According to PBEsol on HSE06 geometries, the N_O-In_Hf associate in monoclinic HfO₂ (charge +1, spin 1/2, on the O site with 3 Hf at a mean 2.08 Å, about C1 symmetry, nucleus: O with 3 Hf at 2.07 to 2.16 Å, 2.59 Å from the atom with the most spin) has an a_iso(¹⁷O) of -5.18 MHz, an anisotropic ¹⁷O hyperfine coupling constant b (A∥ = a + 2b) of -7.07 MHz, a ¹⁷O nuclear quadrupole coupling e²Qq/h of 0.61 MHz and a net spin within the atom's Voronoi cell of 0.047 electrons. According to DD-PBE0 on HSE06 geometries, the Be_Al defect in corundum (Al₂O₃) (charge +1, spin 1, about C1 symmetry, nucleus: O with 3 Al at 1.89 to 1.98 Å, with the most spin, mean of 2 alike) has an a_iso(¹⁷O) of -29.4 MHz, an anisotropic ¹⁷O hyperfine coupling constant b (A∥ = a + 2b) of -62.8 MHz, a ¹⁷O nuclear quadrupole coupling e²Qq/h of -13.4 MHz and a net spin within the atom's Voronoi cell of 0.818 electrons. According to PBEsol on HSE06 geometries, the Oᵢ-Nb_Zr associate in monoclinic ZrO₂ (charge -2, spin 1/2, about C1 symmetry, nucleus: O with 3 Zr at 2.15 to 2.25 Å and 1 Nb at 2.33 Å, 2.33 Å from the atom with the most spin) has an a_iso(¹⁷O) of -0.77 MHz, an anisotropic ¹⁷O hyperfine coupling constant b (A∥ = a + 2b) of -2.08 MHz, a ¹⁷O nuclear quadrupole coupling e²Qq/h of -0.83 MHz and a net spin within the atom's Voronoi cell of 0.023 electrons.